compound & space group & system & theory & remark & result & experiment \\
\hline
Cs$_{3}$K(SO$_{4}$)Te & Pmn2$_{1}$ & - & HSE06 & - & total magnetic moment per atom 0.00 μ_B/atom & - \\
Ruddlesden-Popper Ba2ZrO4 & I4/mmm & La on Ba's site & r2SCAN, against HSE06's band edges & with a trapped carrier that spread in a larger cell & dopant donor ionization energy E$_{C}$ − E$_{D}$ 0.02 eV; deepest defect energy level (above the VBM or below the CBM, whichever is closer) 0.02 eV & - \\
Mg2As2O7 & C2 & - & r2SCAN & - & mass per unit volume 3.97 g/cc; E$_{coh}$ 4.69 eV atom⁻¹ & Mg2As2O7 (thortveitite type, C2/m): density = 3.982 g/cm³ (directly measured density) \\
Sn$_{5}$O$_{6}$ & P$\bar{1}$ & (100) face & r2SCAN & - & surface energy per unit area 0.07 J m⁻² & - \\